Q: What does HSE03 give for Sc4In4AlGaN10 (Pm, #6) (remark: doubtful: it includes the strain energy of another functional's geometry)?
A: The formation energy referenced to the R3m phases of Sc$_{2}$In$_{2}$AlN$_{5}$ and Sc$_{2}$In$_{2}$GaN$_{5}$ is 0.727 meV/atom.